- GdSeI [Pmmn]: r²SCAN+rVV10 hole effective mass along b 0.83 m₀, effective hole mass along the crystallographic c axis 1.0 m₀, hole effective mass along [100] 1.2 m₀
- AlAu₂Nb₂ [Cmmm, orthorhombic]: r2SCAN imaginary part of the dielectric constant due to interband transitions at 3 eV 17, imaginary part of the dielectric constant due to interband transitions at 5 eV 9.6